Computed values

At the r2SCAN level, Ca₂VO₄ (I4/mmm) shows an incompressibility of 163 GPa.